Calculated properties

Calculations on RuO4 adsorbed on a full inhibitor layer of pivalic acid (bound by tBuCOOH → C5H9O2* + ½ H2; 3.9 per nm²) on bare TiN(100) (1.78 nm² cell, gas at 10 Pa) with transition-state theory on r²SCAN+rVV10 (remark: not checked against measurements; each molecule is taken to wait as the bound ion; its electronic state is in doubt; the adsorbed precursor is ionized, so this holds only at about one per cell; the reference layer relaxed to a lower form; with estimated vibrations) yield a log10 of the equilibrium fractional coverage by the intact molecule, ignoring reactions (250 °C) of -1.7.

Calculations on tetrakis(ethylmethylamido)hafnium adsorbed on a full inhibitor layer of bis(dimethylamino)dimethylsilane (bound by SiMe2(NMe2)2 + H* → SiC4H12N* + C2H7N; 1.7 per nm²) on amorphous HfO2 with 6.7 OH per nm² (1.19 nm² cell, gas at 10 Pa) with transition-state theory on ωB97M-V//r²SCAN+rVV10 (remark: not checked against measurements; one patch of a glass that a learned potential made; with estimated vibrations) yield a log10 of the equilibrium fractional coverage by the intact molecule, ignoring reactions (250 °C) of -6.2.

With transition-state theory on ωB97M-V//r²SCAN+rVV10, we obtain for butylamine adsorbed on a-Al<sub>2</sub>O<sub>3</sub> with an OH site density of 7.2 sites/nm² (10 Pa gas pressure, 1.11 nm² cell) (remark: not checked against measurements; one patch of a glass that a learned potential made; the slab has a lower form) a log10 of the equilibrium fractional coverage by the intact molecule, ignoring reactions (250 °C) of 0.0.

With transition-state theory on rev-vdW-DF2//r²SCAN+rVV10, we obtain for tetrakis(dimethylamido)hafnium adsorbed on a full inhibitor layer of 1,2-ethanedithiol (bound by ethanedithiol → C2H4* + 2 S* + H2; 2.0 per nm²) on clean (110) surface of tungsten (10 Pa gas pressure, 1.48 nm² cell) (remark: not checked against measurements; the inhibitors move aside, over an unknown barrier; with estimated vibrations) a log10 of the equilibrium fractional coverage by the intact molecule, ignoring reactions (250 °C) of -10.6.

Calculations on bis(2,4-dimethylpentadienyl)ruthenium adsorbed on bare cubic TaN(100), distorted (1.54 nm² cell, gas at 10 Pa) with transition-state theory on rev-vdW-DF2//r²SCAN+rVV10 (remark: not checked against measurements; includes a rearrangement of the surface; its electronic state is in doubt; the adsorbed molecule has a nearly broken bond; the ideal slab's distortion is peculiar to this cell) yield a log10 of the equilibrium fractional coverage by the intact molecule, ignoring reactions (250 °C) of 0.0.

Calculations on methylsilane adsorbed on SiO<sub>2</sub> (amorphous, dried, strained exposed Si, 1.4 free OH/nm²) (10 Pa gas pressure, 1.45 nm² cell) with transition-state theory on optB88-vdW//r²SCAN+rVV10 (remark: not checked against measurements; one patch of a glass that a learned potential made; the slab has a lower form) yield a log10 of the equilibrium fractional coverage by the intact molecule, ignoring reactions (250 °C) of -6.4.

Calculations on HfCl4 adsorbed on clean (111) surface of copper (10 Pa gas pressure, 0.88 nm² cell) with transition-state theory on rev-vdW-DF2//r²SCAN+rVV10 (remark: this method missed its lab check on desorption) yield a log10 of the equilibrium fractional coverage by the intact molecule, ignoring reactions (250 °C) of -6.5.

With transition-state theory on r²SCAN+rVV10, we obtain for benzenethiol adsorbed on clean (0001) surface of ruthenium (10 Pa gas pressure, 1.01 nm² cell) a log10 of the equilibrium fractional coverage by the intact molecule, ignoring reactions (250 °C) of 0.0.

Calculations on tricarbonyl(trimethylenemethane)ruthenium adsorbed on a full inhibitor layer of acetylacetone (enol) (bound by Hacac → C5H7O2* + ½ H2; 3.3 per nm²), less one molecule per cell, on clean (110) surface of molybdenum (10 Pa gas pressure, 1.54 nm² cell) with transition-state theory on r²SCAN+rVV10 (remark: not checked against measurements; it binds more strongly between the inhibitors; rates may be too high at low temperature; with estimated vibrations) yield a log10 of the equilibrium fractional coverage by the intact molecule, ignoring reactions (250 °C) of -7.9.

With transition-state theory on r²SCAN+rVV10, we obtain for tricarbonyl(trimethylenemethane)ruthenium adsorbed on a full inhibitor layer of HCOOH (bound by HCOOH + NH2* → CHO2* + NH3; 4.3 per nm²) on a-Si<sub>3</sub>N<sub>4</sub> with an areal density of 4.3 per nm² for NH<sub>2</sub> and 4.3 per nm² for NH (10 Pa gas pressure, 1.16 nm² cell) (remark: not checked against measurements; one patch of a glass that a learned potential made; the slab has a lower form; with estimated vibrations) a log10 of the equilibrium fractional coverage by the intact molecule, ignoring reactions (250 °C) of -8.4.

With transition-state theory on r²SCAN+rVV10, we obtain for tricarbonyl(trimethylenemethane)ruthenium adsorbed on a full inhibitor layer of acetic acid (bound by AcOH → C2H3O2* + H*; 3.2 per nm²) on bare C54 TiSi<sub>2</sub>(001) surface (10 Pa gas pressure, 1.57 nm² cell) (remark: not checked against measurements; the slab has a lower form; with estimated vibrations) a log10 of the equilibrium fractional coverage by the intact molecule, ignoring reactions (250 °C) of -9.1.